Formula & Case & Method & Remark & ΔE, separated reactants → adsorbed products [eV] \\
\hline
amorphous HfO2 with 6.7×10¹⁴ OH/cm² & reaction Hf(NMe2)4 → HfC8H24N4(H)* (in which the surface's O-H bond parts, with what it took from the surface in brackets; Hf(NMe2)4 = tetrakis(dimethylamido)hafnium) at a full inhibitor layer of isopropanol (bound by iPrOH + OH* → C3H7O* + H2O; 5.0 per nm²), cell footprint 1.19 nm² & HSE06-D3(BJ)//r2SCAN+rVV10 & not checked against measurements; a product has no bond to the surface, and might desorb; one patch of a glass that a learned potential made & 0.65 \\